Computed values

At the DFT-PBEsol level, Sr2PtPd3 (space group R-3m) shows a compression modulus of 106 GPa.
At the DFT (LDA) level, orthorhombic Al4Cu2Pt (space group Cmmm, No. 65) shows a volume per atom of 14.1 A^3/atom.